Computed values

At the r2SCAN with HSE06 band edges level, Be vacancy in La3BeAlS7 (P63) (remark: further charges may be stable) shows a transition level above valence band (+4/+2) of 0.54 eV, a transition level below conduction band (+4/+2) of 2.47 eV, a transition level above valence band (+2/0) of 0.84 eV, a transition level below conduction band (+2/0) of 2.17 eV, a transition level above valence band (0/-2) of 1.16 eV and a transition level below conduction band (0/-2) of 1.85 eV. At the HSE06 level, interstitial Sn (Sn_i) diffusion in β-Ga2O3 (charge state +4) (remark: r2SCAN's barrier changed by +0.36 eV from the smaller supercell to the larger, so it may not be converged in the cell's size; In r2SCAN a form with the displaced host atom further from the guest, or the host further rearranged, lies up to 0.5 eV below the lowest compact form; r2SCAN's value in the smaller cell, where this and the later corrections are taken, differs from the larger cell's by 0.36 eV; this method missed its lab check) shows a migration barrier (along [0 0 1]) of 1.06 eV. At the HSE06 level, the Mg-H pair (Mg_Al–H_i) in rhombohedral AlLaO3 (R-3c) shows a net spin moment (charge +2) of 2 μB, a net spin moment (charge +1) of 1 μB, a net spin moment (charge 0) of 0 μB and a net spin moment (charge -2) of 0 μB. According to r²SCAN, tetragonal ZnPd3Sc4(001) surface (P4/mmm) (Sc-terminated, with Pd, Sc, Pd, Sc and Zn beneath and, on the other side, Pd-terminated, with Sc and Zn beneath) has a mean surface energy of 1.66 J/m² and a mean tensile surface stress averaged over directions of 0.4 N/m. According to r2SCAN+rVV10, VSbO2F6 (P-1) has a computed least direct gap with spin-orbit coupling of 3.56 eV. At the r2SCAN on a learned potential's paths level, interstitial Sr (Sr_i) diffusion in trigonal Bi2SrO6 (P-31m) (ion charge: 2, path: the easiest that leads in all three directions) shows a migration barrier in all three directions of 2.67 eV. According to r²SCAN, a randomly substituted solid solution of Mg0.5V0.5B2 (P6/mmm) has a formation energy of -0.46 eV per atom. According to r2SCAN+U+rVV10, the (20-1) surface of MnC2O4·2H2O (C2/c) (ending in 2 H over O, from the bulk band edges) has an ionization potential of 5.07 eV. According to r²SCAN, rhombohedral WCa3O6(01-12) surface (R-3) (CaO2-terminated, with Ca beneath) has an outer atoms move out from slab middle (O) of -0.04 Å and an outer atoms move out from slab middle (Ca) of -0.31 Å. According to r2SCAN with HSE06 band edges, antisite Zn on the vanadium sublattice in tetragonal VZnAgO4 (I-4) (remark: further charges may be stable) has a zero phonon line (electron capture at charge 0) of 2.10 eV, a relaxation energy (electron capture at charge 0) of 0.44 eV, a mean phonon energy (electron capture at charge 0) of 54 meV, a lower bound on the Huang Rhys factor (electron capture at charge 0) of 8.2, a classical barrier to nonradiative capture (electron capture at charge 0) of 1.55 eV and an emission peak if radiative (electron capture at charge 0) of 1.66 eV. According to r²SCAN, the nickel–zinc anti-site defect pair in tetragonal Zn8Ni4Sr (I4/mmm) (charge: 0) has an energy to exchange two nearby atoms of 0.36 eV. According to RPA+ on HSE06's orbitals, Si migration by the interstitial mechanism in HfO2 (monoclinic, charge +4) (remark: this method missed its lab check) has a migration barrier (within the (1 0 0) plane) of 2.58 eV.